Calculated properties

formula & space group & theory & splitting of the top two valence bands [eV] \\
\hline
sodium strontium bromide Na$_6$SrBr$_8$ & Fm$\bar{3}$m & r2SCAN+rVV10 & 0.00 \\
C$_6$H$_{12}$N$_6$O$_{10}$Zn & P$\bar{1}$ & r2SCAN+rVV10 & 0.15 \\
(NH$_4$)$_2$PdCl$_6$ & P2$_1$/c & r2SCAN+rVV10 & 0.00 \\
C$_6$H$_4$KN$_3$O$_3$S & P2$_1$2$_1$2$_1$ & r2SCAN+rVV10 & 0.00 \\
IrP$_3$O$_9$ & Cc & r2SCAN meta-GGA & 0.00 \\
Cs2CdPdF6 & I4/mmm & r2SCAN meta-GGA & 0.43 \\
rubidium copper chloride RbCuCl$_2$ & R$\bar{3}$m & r2SCAN+rVV10 & 0.00 \\
LiGaSiO4 & Pna21 & r2SCAN meta-GGA & 0.00 \\
ZrHSeCl & R3m & r2SCAN+rVV10 & 0.71 \\
BaNb3O7N & Cm & r2SCAN meta-GGA & 0.20 \\
NaErWMoO8 & I-4 & r2SCAN meta-GGA & 0.00 \\
ordered K$_{0.5}$Na$_{0.5}$PaO$_3$ & R3 & r2SCAN meta-GGA & 0.00 \\